Calculated properties

A (10-10) film of AlK2F6 (approximately 10 Å thick, indexed in the ordered unit cell, with Cs on the outermost K sites) was studied in r2SCAN meta-GGA, where its work function Φ equals 6.72 eV. a PdCa3Ba(1 0 0) slab in #107 (thickness t = 8.6 Å) was studied in HSE06 hybrid DFT, where its work function Φ equals 2.63 eV. Within HSE06 hybrid DFT, a Pt2ScSi2(1 0 0) slab in #129 (thickness t = 7.7 Å) is found to have a work function Φ of 4.53 eV. The (010) surface of FePdSb4 in P21/c (12.7 Å film) was studied in DFT (PBEsol), where its work function Φ equals 4.28 eV. Within r2SCAN meta-GGA, the (110) surface of NbMo in Pm-3m (6.8 Å film) is found to have a work function Φ of 4.59 eV. The (001) surface of Pt3Ag2 in I4/mmm (10.1 Å film) was studied in HSE06 hybrid DFT, where its work function Φ equals 4.24 eV. Within DFT (PBEsol), a CoIrTa4(1 0 1) slab in #124 (thickness t = 9.8 Å) is found to have a work function Φ of 4.50 eV. Within DFT (PBEsol), a MoTa4(1 0 0) slab in #87 (thickness t = 18.2 Å) is found to have a work function Φ of 4.08 eV.